Simulation summary

Within ωB97M-V//ωB97X-D3(BJ), the gas-phase reaction HfCp2Cl2 + Si(OH)(NH2)3 → Hf(OSi(NH2)3)Cp2Cl + HCl (second reactant: a molecular model of a silanol on nitride; surface modeled: silicon nitride) (remark: not checked against measurements; the saddle lies below the separated products) is found to have an enthalpy barrier at 298 K with respect to the free reactants on the singlet potential energy surface of -8.7 kJ mol⁻¹.
the gas-phase reaction ZrF4(thf) → ZrF4 + THF (thf: tetrahydrofuran) was studied in a collision-limit estimate on r2SCAN-D4//PBE0-D3(BJ) (remark: not checked against measurements), where its log10 of the upper limit to the high-pressure-limit rate constant (s⁻¹) at 200 °C equals 7.3, its log10 of the upper limit to the high-pressure-limit rate constant (s⁻¹) at 300 °C equals 9.1 and its log10 of the upper limit to the high-pressure-limit rate constant (s⁻¹) at 400 °C equals 10.3.